Computed values

crystal, space group, system, method, remark, result
InAl3As4, P-43m, Si on Al's site, r2SCAN with HSE06 band edges, further charges may be stable, "0–0 transition energy for hole capture starting from charge state -1 1.96 eV; relaxation energy E_rel (hole capture, initial charge -1) 1.16 eV; avg. phonon energy (h⁺ capture at q = -1) 18 meV; lower limit of the Huang-Rhys parameter for hole capture at q = -1 63.7; classical barrier for nonradiative hole capture in charge state -1 0.14 eV; Eem (radiative h⁺ capture, initial charge -1) 0.80 eV"
TeZn, -, Hᵢ–Va_Te, HSE06, the host may rearrange around v_Te–H_i(-1); v_Te–H_i can rearrange into a lower defect, metastable (0/-1) level relative to the valence band maximum 0.90 eV; metastable (0/-1) level's depth below the conduction band minimum 1.34 eV